Q: What does DFT (r2SCAN) give for SrV10O15 (Cmce)?
A: The maximum atom-resolved spin moment is 1.714 Bohr magnetons.

Task: estimate the hybrid DFT (HSE06) result for VMoW2Te8 (P3m1).
Answer: maximum atom-resolved spin moment 1.432 Bohr magnetons

Task: estimate the DFT (r2SCAN) result for CrLaCl2F4 (I4/mmm) (ferromagnetic (001) planes stacked antiferromagnetically).
Answer: maximum atom-resolved spin moment 2.538 Bohr magnetons and energy referenced to the state obtained from a ferromagnetic (FM) initial guess 1.38 meV per Cr atom

Task: estimate the DFT (PBEsol) result for MnK2I6 (Fm-3m).
Answer: maximum atom-resolved spin moment 3.274 Bohr magnetons

Q: What does HSE06+D3 give for CuAs2O6 (P-1) (-0.8% axial strain in the [010] direction)?
A: The maximum atom-resolved spin moment is 0.723 Bohr magnetons, the ΔE vs. the undeformed cell is 0.476 meV/atom and the uniaxial tensile stress (negative in compression) is -1.167 GPa.

Task: estimate the SOGGA11 result for CrMn2ZnO6 (R3) ((0001) plane strained biaxially by -0.75%).
Answer: maximum atom-resolved spin moment 3.145 Bohr magnetons

Task: estimate the hybrid DFT (HSE06) result for SnCrRbSe4 (P1) (P1 ordered phase, 67% dissimilar pairs).
Answer: maximum atom-resolved spin moment 3.164 Bohr magnetons

Measurements on NpP (Fm-3m) find an ordered moment of 2.3 μB (NaCl type, for Np, larger of two moments in 3+3- structure).
Task: estimate the PBEsol+SOC result for rock-salt neptunium phosphide.
Answer: maximum atom-resolved spin moment 2.820 Bohr magnetons and magnitude of the largest atomic orbital magnetic moment 3.337 Bohr magnetons

Task: estimate the DFT (PBEsol) result for Cu2AgScF8 (I-4) ((001) plane strained biaxially by +1.2%).
Answer: maximum atom-resolved spin moment 0.664 Bohr magnetons, ΔE vs. the undeformed cell 1.810 meV/atom and half-trace of the in-plane stress tensor (compression negative) 2.008 GPa

Q: What does DFT (PBEsol) give for AlNiTlF6 (P312) ((0001) plane strained biaxially by +3.6%)?
A: The maximum atom-resolved spin moment is 1.656 Bohr magnetons, the ΔE vs. the undeformed cell is 12.74 meV/atom and the half-trace of the in-plane stress tensor (compression negative) is 3.747 GPa.

Task: estimate the hybrid DFT (HSE06) result for VInSrF6 (P312).
Answer: maximum atom-resolved spin moment 1.868 Bohr magnetons

Q: What does hybrid DFT (HSE06) give for Sn4Cu3SrO12 (Im-3)?
A: The maximum atom-resolved spin moment is 0.724 Bohr magnetons.

Q: What does DFT (r2SCAN) give for VNbSe4 (Pm)?
A: The maximum atom-resolved spin moment is 1.414 Bohr magnetons.

Q: What does HSE12s give for K2VCl3F (Immm) (spins ferromagnetic)?
A: The maximum atom-resolved spin moment is 2.697 Bohr magnetons.

Q: What does LDA+U give for MnSe (P-3m1) (+2% biaxial strain in the (0001) plane, other dimensions held)?
A: The maximum atom-resolved spin moment is 4.352 Bohr magnetons.

Task: estimate the DFT (r2SCAN) result for CuLa2N3 (Immm) (under biaxial strain of +2.4% in the (100) plane, other dimensions fixed).
Answer: maximum atom-resolved spin moment 0.144 Bohr magnetons, ΔE vs. the undeformed cell 18.63 meV/atom and half-trace of the in-plane stress tensor (compression negative) 7.754 GPa

Measurements on unstrained CsMnBr3 (CsNiCl3 type, P63/mmc) find an ordered moment of 3.5 μB (for Mn, 4.5 K).
Task: estimate the hybrid DFT (HSE06) result for CsMnBr3 (caesium manganese bromide) (P6_3/mmc) ((0001) plane strained biaxially by -2%) (remark: not the ground state).
Answer: maximum atom-resolved spin moment 4.614 Bohr magnetons

Q: What does DFT (r2SCAN) give for K2BaMnV2O8 (P-3m1)?
A: The maximum atom-resolved spin moment is 4.455 Bohr magnetons.

Task: estimate the BLYP result for Zn2Cr4CP (P-3m1) (remark: doubtful).
Answer: maximum atom-resolved spin moment 0.067 Bohr magnetons

Q: What does HSEsol give for SnNiLa2O6 (P4/mmm) (external pressure of 6 GPa)?
A: The maximum atom-resolved spin moment is 1.701 Bohr magnetons.

Q: What does M08-SO give for FeBaTeO6 (P312)?
A: The maximum atom-resolved spin moment is 2.344 Bohr magnetons.

Q: What does hybrid DFT (HSE06) give for ZnGdAsO (P4/nmm)?
A: The maximum atom-resolved spin moment is 6.848 Bohr magnetons.

Q: What does hybrid DFT (HSE06) give for MgV2TaO6 (R3)?
A: The maximum atom-resolved spin moment is 2.470 Bohr magnetons.

Task: estimate the hybrid DFT (HSE06) result for MnB2GeO6 (R-3) (ferromagnetic (10-10) planes stacked antiferromagnetically).
Answer: maximum atom-resolved spin moment 4.516 Bohr magnetons and energy difference ΔE with respect to the ferromagnetically initialised state -1.13 meV per Mn atom